We ran optB88-vdW//rev-vdW-DF2 on the reaction Co(iPr-amd)* → Co(CH3CH(CH3)NC(CH2)NCH(CH3)CH3)* + H* on Co/Si-terminated CoSi2(110) (iPr-amd: N,N'-diisopropylacetamidinate) (remark: the same calculation in rev-vdW-DF2 missed its lab check; a much lower path may exist) and found that its Ea from the adsorbed reactant is 1.77 eV. When the silicon–zinc complex (Si_{Ga}–Zn_{Ga}) in β-Ga₂O₃ in C2/m (charge +1, at a 4-fold site of Ga, C1 symmetry, local vibrational mode: the 3rd highest of 4, mainly a stretch of O-Si) is calculated with HSE06 at r2SCAN's lattice (remark: its lab check passed, but had no case like this), the harmonic frequency ω is 873 cm-1. We ran r²SCAN on the gold–tellurium complex (Au_{Si}–Te_{Si}) in Si (total magnetic moment 1 μB for q = 0 and 0 μB for q = -1) (remark: such barriers missed their lab check, and real ones can be far lower) and found that its classical activation energy for electron capture at charge 0, from the CC diagram is 0.01 eV. We ran HSE06 on the iron–zinc complex (Fe_{Ga}–Zn_{Ga}) in gallium nitride GaN (most stable configuration of each charge state) (remark: not checked against measurements) and found that its change in charged-state formation energy at EF = VBM, q = -1, hydrostatic ΔV/V = -1.5% is 55 meV, its change in charged-state formation energy at EF = VBM, q = -1, hydrostatic ΔV/V = +1.5% is -56 meV, its E_form(ε_biax = -2%) − E_form(ε_biax = 0), (001) plane, q = -1, EF = EV is 46 meV, its E_form(ε_biax = +2%) − E_form(ε_biax = 0), (001) plane, q = -1, EF = EV is -226 meV, its formation energy at -1% strain under [100] uniaxial stress relative to the unstrained crystal, charge state -1, energetically most favourable orientation, Fermi level at the valence band maximum is -28 meV and its formation energy at +1% strain under [100] uniaxial stress relative to the unstrained crystal, charge state -1, energetically most favourable orientation, Fermi level at the valence band maximum is -51 meV. We ran HSE06 on a substitutional palladium impurity at the germanium site (Pd_{Ge}) in zinc-blende Ge₀.₅Si₀.₅ (remark: unreliable, as a larger cell changes the relaxation energy greatly) and found that its lattice reorganization energy λ (h⁺ capture, initial q = -1) is 0.18 eV. We ran r2SCAN ΔSCF on r2SCAN+rVV10 geometries on a C atom (bonded to H, 2 C and Ru; C-C 1.42 Å, C-Ru 2.20 Å; one of 6 alike) of intact adsorbed (benzene)(1,3-cyclohexadiene)ruthenium on bare Co(0001) surface (surface concentration Γ = 1.19 nm⁻²) (remark: its lab check passed, but had no case like this; partly dissociated, with a bond stretched by over 18%; a charge-transfer final state, so the main line may lie higher) and found that its C 1s binding energy (referenced to the Fermi level, calibrated to one measured line) is 285.01 eV. We ran HSE06-D3(BJ)//r2SCAN+rVV10 on the ligand transfer F* + In(CH3)3 → CH3* + InF(CH3)2, which hands CH3 to a top Zr atom (originally bonded to 5 F and 3 O) on fluorinated monoclinic ZrO₂(-111) surface at a F coverage of 18.0 nm⁻² (surface unit cell of 1.33 nm²) (remark: r2SCAN+rVV10 missed its lab check on barriers; a lower path may exist; the starting site has a lower form; the surface is metastable, as it has a lower form) and found that its energy barrier from the adsorbed state is 0.47 eV, its transition state energy with respect to the separated reactants is -0.22 eV and its reverse activation energy from the adsorbed products is 0.18 eV. We ran r2SCAN+rVV10 on the ligand transfer F* + SOCl2 → Cl* + SOFCl, which hands Cl to a top Si atom (originally bonded to 3 O and 1 F) on amorphous SiO₂ film surface carrying 4.1 fluorine atoms per nm² (surface unit cell of 1.45 nm²) (remark: not checked against measurements; one patch of a glass that a learned potential made; the surface is metastable, as it has a lower form) and found that its adsorption energy E_ads prior to reaction, with negative values for exothermic adsorption is -0.48 eV, its ΔE (separated reactants → separated products) is 0.52 eV, its reaction energy from the separated reactants to the adsorbed products, before desorption is 0.09 eV and its E_des of the gaseous product is 0.43 eV. We ran r2SCAN+rVV10 on a 4-atom Nb cluster on bare rutile TiO2(110) (remark: depends on the slab's thickness; this method missed its lab check; reactions weren't searched for, so a lower one may exist) and found that its energy difference E(surface bonds broken) − E(lowest intact form) is -0.53 eV. When RuF5 adsorbed on Al-terminated RuAl(100) precovered with 5.6 CH3 per nm² (1.07 nm² cell) is calculated with rev-vdW-DF2 (remark: this method missed its lab check on clean surfaces; the layer rearranges into a higher form than its reference, and a lower one may exist; it may split as it lands), the ΔΔE_ads vs. clean surface (positive = weaker binding) is 1.56 eV. When a substitutional silver impurity at the aluminum site (Ag_{Al}) in aluminum nitride AlN (charge 0, spin 1, about C1 symmetry, nucleus: Al with 4 N at 1.88 to 1.90 Å, 4.59 Å from the atom with the most spin) is calculated with PBEsol on HSE06 geometries, the ²⁷Al quadrupolar coupling constant is 3.12 MHz and the site spin magnetisation (Voronoi-cell integration) is 0.003 electrons. When Si–Si bond breaking by HF attack on SiF₃-SiH₂F in water (cluster model for Si) (extra explicit waters: 3, etchant: 1 M, mechanism: associative) is calculated with r2SCAN-D4/SMD//B3LYP-D4 (remark: this method missed its lab check), the Gibbs free energy barrier at 25 °C (largest rise from the reactants or any preceding minimum, including off-path minima) is 95.4 kJ/mol and the log10 of the pseudo-first-order Eyring rate constant per bond in s⁻¹ at 25 °C and 1 mol/L etchant is -3.9. We ran LAK on r2SCAN geometries on a Zn atom (bonded to 4 O; 2.40 Å from the defect) at interstitial H (charge +1; as a hydroxyl; nearest metals In at 2.4 Å, Zn at 2.4 Å, In at 2.7 Å, Zn at 2.7 Å and In at 2.7 Å) in amorphous indium-zinc oxide (1:1 In:Zn) (remark: such values missed their lab check; a learned potential made the glass) and found that its C_Q(⁶⁷Zn) is 18.4 MHz. When a free-standing 2.95 nm thick (001) film of niobium arsenide NbAs in I4₁md (asymmetric slab of 20 atomic layers, ordered O adlayer (8.3 atoms/nm²) on the Nb-terminated top surface) is calculated with RPBE on rescaled r2SCAN geometries (remark: this method missed its lab check on elements' work functions), the average work function of the top and bottom surfaces is 5.02 eV. When the band of the skeletal bend at N bonded to two C and two W (mixed with the rock of CH3 bonded to N; the highest in wavenumber of 3 such; one mode per cell) at the reacting site after the step SiMe3(NMe2) → SiMe3* + NMe2* on bare W(110) (1.1 nm² cell) is calculated with PBEsol (remark: such values missed their lab check in r2SCAN+rVV10; the product may have lower forms), the harmonic frequency ω is 502 cm-1. When O-vacancy defect near the interface of an amorphous HfO₂ film on amorphous SiO₂ (model #2) (1.2 Å into the amorphous SiO2 from interface 1, total charge 0, reaction: Si-Si + H2 → Si-H + H-Si) is calculated with r²SCAN (remark: one path at one site in one model; an end point may not be fully relaxed; may include a change elsewhere in the stack; the products have a lower arrangement; not checked against measurements), the formation energy of the final state from the neutral site and gas-phase H₂ is 0.42 eV. When interstitial O atom in the vicinity of the a-HfO₂/a-InGaZnO₄ interface (located 0.8 Å from interface 2 within a-HfO₂, at q = 0 bonded to 1 Hf + 1 In + 1 O, at q = -2 bonded to 3 Hf + 1 In) is calculated with HSE06 (remark: one site in one model; not converged with the cell's size; this method missed its lab check; includes rebonding), the configuration coordinate displacement ΔQ for the 0/-2 transition is 11.6 amu^½ Å. We ran LAK on r2SCAN geometries on an In atom (bonded to 5 O at 2.12 to 2.25 Å) in amorphous In-Ga-Zn oxide (In:Ga:Zn = 10:1:1) (defect-free, quenched sample 5) (remark: such values missed their lab check, which had only other elements; a learned potential made the glass) and found that its ¹¹⁵In C_Q is -138 MHz. When AlHI₂(ads) → AlHI(ads) + I(ads) on Al-terminated Ni₂Al₃(10-11) is calculated with optB88-vdW//rev-vdW-DF2 (remark: the same calculation in rev-vdW-DF2 missed its lab check), the Ea from the adsorbed reactant is 0.32 eV and the transition-state energy referenced to the vapour-phase reactant is -2.46 eV. We ran rev-vdW-DF2 on the reaction Ir(CH2CHCHCH2)(Cp)* → Ir(CH2CHCHCH2)* + (Cp)* on Ir(211) precovered with 7.7 CO per nm² (1.82 nm² cell) (remark: this method missed its lab check on clean surfaces' barriers; the barrier may be too high, as the path starts above the reactants' lowest state; DFT didn't follow the whole path) and found that its Ea from the adsorbed reactant is 2.07 eV and its transition-state energy referenced to the vapour-phase reactant is -0.80 eV. When the niobium–silicon complex (Nb_{Hf}–Si_{Hf}) in baddeleyite-type HfO₂ (charge -1, spin 1, about C1 symmetry, nucleus: Si with 5 O at 1.69 to 1.86 Å, part of the defect, 3.26 Å from the atom with the most spin) is calculated with r2SCAN on HSE06 geometries (remark: the isotropic part lacks core polarization), the ²⁹Si Fermi contact term is -52.7 MHz and the anisotropic HF interaction constant b for ²⁹Si (defined by A∥ = a + 2b) is -1.17 MHz. When hydrogen loss from adsorbed SiHCH₃ (SiHCH₃* → SiCH₃* + H*) on the Si/Ti-terminated C54-TiSi₂(131) slab with bulk axes a < b < c is calculated with harmonic transition-state theory on optB88-vdW//rev-vdW-DF2 (remark: the same calculation in rev-vdW-DF2 missed its lab check on barriers), the log10 k_fwd (s⁻¹) at 200 °C is 10.0, the log10 k_fwd (s⁻¹) at 300 °C is 10.6, the log10 k_fwd (s⁻¹) at 400 °C is 11.0 and the log10 of the backward rate constant in site⁻¹ s⁻¹ at 300 °C and unit coverages is 10.9. We ran r2SCAN+rVV10 on a Cl adatom on bare GaAs(110) (remark: not checked against measurements) and found that its adsorption energy relative to the free atom (negative = bound) is -2.604 eV. When a substitutional silver impurity at the silicon site (Ag_{Si}) in 4H-SiC in P6₃mc (4H polytype, hexagonal silicon site, q = -1, 2 unpaired spins, without phonon-carrier scattering, orientation-averaged) is calculated with PBEsol (partly with r2SCAN force constants) + T-matrix and Boltzmann transport (remark: the same calculation in r2SCAN missed its lab check on dopants that give free carriers; the defect's scattering is probably a little low; leaves out scattering by the defect's spin or reorientation; may not be converged in the phonon mesh; rough, as its electronic state depends on the k-points; the force constants are rough; sensitive to a small gap between the defect's levels), the lattice thermal conductivity (LTC) with 1 × 10^17 defects/cm^3 at T = 300 K is 419 W m⁻¹ K⁻¹, the κ_lat(300 K) at a defect concentration of 1×10¹⁸ cm⁻³ is 380 W m⁻¹ K⁻¹, the phononic thermal conductivity at 300 K with 1 × 10¹⁹ defects per cubic centimetre is 263 W m⁻¹ K⁻¹ and the lattice thermal conductivity at 300 K for a defect concentration of 1 × 10²⁰ cm⁻³ is 112 W m⁻¹ K⁻¹. We ran CCSD(T)//ωB97X-D3(BJ) on the gas-phase dissociative electron attachment e⁻ + GaMe2(NC4H8) → GaMe2⁻ + NC4H8 (ligand: pyrrolidino) (remark: not checked against measurements) and found that its minimum energy thermochemically required for the reaction at 0 K is 2.49 eV. When CdTe (F-43m) at a substitutional Cl doping level of 4.5×10²⁰ cm⁻³ (Te-site dopant fraction x = 3.12%) (periodically repeated neutral impurity, at the pure host's r2SCAN+rVV10 lattice constants, SOC not included) is calculated with r²SCAN (remark: not checked against measurements), the number of conduction-band electrons per donor is 1. We ran r2SCAN with semicore states on an O atom (bonded to 2 Ga and 3 Zn at 1.93 to 2.30 Å) in amorphous gallium-zinc oxide (2:1 Ga:Zn) (non-defective cell, melt-quench realization 8) (remark: such values missed their lab check; a learned potential made the glass) and found that its ¹⁷O quadrupole coupling C_Q (eQV_zz/h) is 1.89 MHz. When the gas-phase addition MoO2(acac)2 + BCl3 → MoO(BCl2O)(acac)2Cl (acac: acetylacetonate) is calculated with ωB97X-D3(BJ), the distance in the product between the formerly bonded B and Cl atoms is 3.32 Å, the product Mayer bond order for the broken boron–chlorine bond is 0.00, the r_Mo–Cl (new bond, product geometry) is 2.37 Å, the Mo–Cl Mayer bond order in the product (new bond) is 1.10, the r_B–O (new bond, product geometry) is 1.32 Å and the B–O Mayer bond order in the product (new bond) is 1.43. When O_i defect in amorphous In-Ga-Zn oxide, cation ratio In:Ga:Zn = 1:3:6 (averaged across sites) is calculated with r²SCAN (remark: a learned potential made the glass; not checked against measurements; it may sooner change its charge at most sites; a lower hop is often missed), the lowest single-hop barrier (charge 0, the O-O bond passes to another pair of O) is 1.01 eV. We ran rev-vdW-DF2 with spin-orbit coupling on a 5-layer stack of H-MoTe2 in AbA BcB CaC BcB AbA stacking (stacking order: bottom → top, anions: uppercase) (remark: not checked against measurements) and found that its average electrostatic potential at the atoms of layer 2 relative to those of layer 1 (layers numbered from the bottom) is -49.7 mV, its average electrostatic potential at the atoms of layer 3 relative to those of layer 2 (layers numbered from the bottom) is -55.1 mV, its average electrostatic potential at the atoms of layer 4 relative to those of layer 3 (layers numbered from the bottom) is 55.1 mV and its average electrostatic potential at the atoms of layer 5 relative to those of layer 4 (layers numbered from the bottom) is 49.7 mV. We ran r2SCAN+rVV10 on the band of the Si-N stretch of NH2 bonded to Si (mixed with the motion of the slab's own bonds; the higher in wavenumber of 2 such; 3 modes per cell) at the reacting site after the step Ru(dmbd)(CO)3 → Ru(dmbd)(CO)2* + CO (dmbd = 2,3-dimethylbutadiene) on β-Si3N4(0001) with 6.0 NH2 and 6.0 NH per nm² (1.5 nm² cell) (remark: such values missed their lab check in r2SCAN+rVV10; the product may have lower forms) and found that its intensity-weighted centroid of the harmonic frequencies is 877 cm-1 and its harmonic frequency of the deuterated isotopologue (D replacing H) is 827 cm-1. We ran PBEsol on a silver interstitial defect (Agᵢ) in cubic Sc₂O₃ in Ia-3 (minimum-energy geometry along the jump path) (remark: a rival form or path lies close; not checked against measurements) and found that its relaxation volume for q = +1, EF at the VBM is 14.2 Å^3 and its charge-state +1 relaxation volume, Fermi level pinned to the conduction band edge is 15.2 Å^3.